Calculated properties

Ca3Ni3Zn (space group Cmcm) by DFT-r2SCAN -> field gradient Vzz (Zn) 6.66 ×10²¹ V/m², field gradient's asymmetry (Zn) 0.99, quadrupole coupling size (Zn) 19.7 MHz, highest NQR line (Zn) 5.21 MHz